Computed values

Within rVV10, Sb6S3Se2Te4 [Cm] is found to have an E_form of -0.21 eV/atom.
Within HSE06, a neutral Ga-on-Pt antisite defect (site 2 of 3) in La2ScPt4Ga3 [P-4m2] (30-atom cell) is found to have a D(E) averaged from about 0.4 eV below to about 0.4 eV above EF of 0.512 states/eV per atom.
Within r2SCAN, a Se atom occupying an I lattice site in K2TeI4 [I4/mmm] (1 in 16) is found to have a total spin moment per cell of 0.999 μB and a maximum local spin moment of 0.269 μB.
Within PBEsol, the (100) face of Ti4CrGa3 [I4/mmm] (8.5 Å film) is found to have a workfunction of 4.49 eV.
Within HSE06, a film with its surfaces parallel to the (101) planes of ScAgAs2 (about 11 Å thick (on the ordered crystal's own axes), with Li for the outermost Ag) is found to have a D(E) averaged from about 0.2 eV below to about 0.2 eV above EF of 0.302 states/eV per atom.
A Zr atom occupying a Ti lattice site (5-fold site) in HfTi2GeO8 [Cm] (1 in 6) was studied in r2SCAN+rVV10, where its substitution energy equals -0.89 eV.
A neutral P-site vacancy (site 1 of 2) in RbNaMg2P2 [P4mm] (24-atom cell, from the pure elements) was studied in PBEsol, where its formation enthalpy equals 3.23 eV.
Within PBEsol, the (001) face of Mg6Sn5Bi [Immm] (7.2 Å film) is found to have a calculated E_gap of 0.00 eV.
Ca2MgWN4 [Pmn21] was studied in PBEsol, where its harmonic average of the effective mass of holes over crystal directions equals 2.088 m_e.
Within PBEsol, an As atom occupying a Mn lattice site (11-fold site) in Mn2Ge [P6_3/mmc] (1 in 24) (remark: doubtful) is found to have a total spin moment per cell of 46.69 μB.
Within PBEsol, the (100) face of LaRuIrB2 [I-4m2] (7.8 Å film) is found to have a calculated E_gap of 0.00 eV.
P substituting for Ge (site 14 of 14) in SnGe7 [Pm] (7.14% P) was studied in PBEsol, where its D(E) averaged from about 0.4 eV below to about 0.4 eV above EF equals 0.203 states/eV per atom.